{"formula": "C solute at the Σ9 (221)[1-10] STGB in fcc Cu", "case": "interstitial solute, areal density 1.3 nm⁻²", "xc": "r²SCAN + Landauer transport", "remark": "this method missed its lab check on pure metals' clean boundaries; may not be converged", "specific resistance added to the clean boundary's [fΩ m²]": 0.074, "specific resistance [fΩ m²]": 0.322, "mean electron reflection probability [%]": 26.9, "Landauer conductance per area [×10¹⁵ S/m²]": 0.8333}
{"formula": "P at the Σ3 (112)[1-10] symmetric tilt grain boundary in fcc Rh", "case": "interstitial, 5.65 solute atoms per nm²", "xc": "PBEsol + Landauer transport", "remark": "the same calculation in r2SCAN missed its lab check on pure metals' clean boundaries; may not be converged", "specific resistance added to the clean boundary's [fΩ m²]": 0.099, "specific resistance [fΩ m²]": 0.485, "mean electron reflection probability [%]": 52.7, "Landauer conductance per area [×10¹⁵ S/m²]": 1.087}